First-principles data

crystal, case, theory, remark, "isotropic part of the 115In hyperfine tensor at the atom with the largest spin, charge state +5 [MHz]"
near-interfacial V_O with a neighboring 2 O → 2 N substitution in the a-SiO2/a-InGaZnO4 stack (model 2), 2.3 Å into the a-InGaZnO4 from interface 1, DFT-HSE06, one site in one model; involves a charge at which two N have bonded as N2 or its anion; the defect moves or rebonds away from this site; its depth differs with its charge; this method missed its lab check, 9207.6